* β-Si<sub>3</sub>N<sub>4</sub>(0001) slab covered with 6.0 F/nm² and 6.0 NH/nm², etch step (*N)2SiF2 + H(g) → (*N)SiF2• + *NH (H• breaking the Si-N back bond, from the N side; once the site has reacted with 1 HF; the site also has a dative bond to *NH2), simulation box with 1.50 nm² in-plane area: r2SCAN+rVV10 change in the cell's outward dipole (after the step, with any gaseous product gone, from the surface before the step) 1.23 e Å
* Ge(111) with a monolayer of H (one on each outermost Ge atom), etch step F2(g) → F (on a further Ge) + F (on a further Ge), with the surface's Ge-H parted, and Ge-H and H-F formed (the first reaction of F2 near the Ge-Ge back bond of (*Ge)GeF3; once the site has reacted with 2 HF), simulation box with 1.25 nm² in-plane area: r2SCAN+rVV10 change in the cell's outward dipole (with the products adsorbed, from the surface before the step) -0.02 e Å
* amorphous SiO<sub>2</sub> with an areal fluorine density of 4.1 atoms/nm², etch step (*O)3SiF + CHF3(g) → (*O)2SiF2 + *OCHF2 (CHF3 breaking the Si-O back bond), Si site with initial bond lengths Si-F 1.56 Å and Si-O 1.61, 1.62, 1.64 Å, breaking the 1.64 Å bond, 1.45 nm² cell: r2SCAN+rVV10 (remark: one patch of a glass that a learned potential made; one site of one small amorphous model; the surface is metastable, as it has a lower form) change in the cell's outward dipole (at the transition state, from the surface before the step) -0.35 e Å, change in the cell's outward dipole (with the products adsorbed, from the surface before the step) -0.11 e Å
* hydroxylated β-Ga2O3(010), with 5.8 terminal OH and 5.8 bridging OH per nm², etch step *Ga + *OH + HF(g) + NH3(g) → *Ga-F + H2O(g) + NH3(g) (HF turning OH into H2O, with NH3 as the proton's relay), 1.37 nm² cell: r2SCAN+rVV10 change in the cell's outward dipole (after the step, with any gaseous product gone, from the surface before the step) -0.30 e Å
* hydroxyl-covered α-phase Al<sub>2</sub>O<sub>3</sub>(0001), terminal OH 5.1 nm⁻², bridging OH 5.1 nm⁻², etch step *Al + *OH + HCl(g) + H2O(g) → *Al-Cl + H2O(g) + H2O(g) (HCl turning OH into H2O, with H2O as the proton's relay), simulation box with 1.37 nm² in-plane area: r2SCAN+rVV10 change in the cell's outward dipole (after the step, with any gaseous product gone, from the surface before the step) -0.18 e Å
* hydroxylated monoclinic ZrO2(-111), with 2.3 terminal OH, 2.3 bridging OH and 2.3 H2O per nm², etch step *Zr + *OH + HCl(g) + H2O(g) → *Zr-Cl + H2O(g) + H2O(g) (HCl turning OH into H2O, with H2O as the proton's relay), 1.33 nm² cell: r2SCAN+rVV10 change in the cell's outward dipole (after the step, with any gaseous product gone, from the surface before the step) -0.17 e Å
* H/Si(001)-(2×1) surface, neutral Sb atom on Si's site, simulation box cross-sectional area: 2.36 nm2: r2SCAN+rVV10 change in the cell's outward dipole (with Sb in the second atomic layer, from the slab with Sb in the ninth atomic layer) 0.27 e Å, change in the cell's outward dipole (with Sb in the top atomic layer, without that site's H, from the slab with Sb in the ninth atomic layer) 0.04 e Å
* Si(100)-(2×1) with a monolayer of hydrogen (one H on every dimerized Si), reaction Si-H* + Al(acac)3 → Si-Al(acac)2* + Hacac (ligand exchange on a hydrogen-ended surface), simulation box cross-sectional area: 1.18 nm2: r2SCAN+rVV10 (remark: crowded by its periodic images) change in the cell's outward dipole (at the transition state, from the surface before the step) 1.06 e Å, Hirshfeld charge of the reacting Si atom (at the transition state) -0.08 e, Hirshfeld charge of the reacting H atom (at the transition state) 0.09 e, Hirshfeld charge of the reacting Al atom (at the transition state) 0.46 e